First-principles data

HSE06 predicts that chlorine incorporated in place of oxygen in the amorphous InGaZnO4 network (O site, original bond lengths Zn–O 1.97 Å, Ga–O 2.01 Å, In–O 2.11 and 2.54 Å) (remark: a learned potential made the glass; not checked against measurements; one site in one model) has a Fermi level, counted upwards from the conduction band minimum, at which the ion takes two electrons and parts into a neutral O vacancy and a distant ion (charge +1) of 0.15 eV. HSE06 (relaxed in HSE06) gives F on O's site in amorphous In-Ga-Zn oxide (In:Ga:Zn = 2:1:3) (at an O site originally bonded to Zn at 1.94 Å, Zn at 1.97 Å, In at 2.12 Å, In at 2.27 Å) (remark: a learned potential made the glass; not checked against measurements; one site in one model) a Fermi level, counted upwards from the conduction band minimum, at which the ion takes two electrons and parts into a neutral O vacancy and a distant ion (charge +1) of 0.50 eV. HISS predicts that F_O in amorphous In-Ga-Zn-O (In:Ga:Zn = 1:4:1) (site: O, original bonds: O–Ga 1.80 Å, O–Ga 1.81 Å, O–Ga 2.03 Å) (remark: a learned potential made the glass; not checked against measurements; one site in one model) has a Fermi level, counted upwards from the conduction band minimum, at which the ion takes two electrons and parts into a neutral O vacancy and a distant ion (charge +1) of -0.46 eV. DD-PBE0 predicts that Cl on O's site in amorphous In-Zn oxide (In:Zn = 5:1) (at an O site originally bonded to In at 2.04 Å, In at 2.07 Å, In at 2.11 Å) (remark: a learned potential made the glass; not checked against measurements; one site in one model; it settled at another place or with other bonds) has a Fermi level, counted upwards from the conduction band minimum, at which the ion takes two electrons and parts into a neutral O vacancy and a distant ion (charge +1) of 0.78 eV.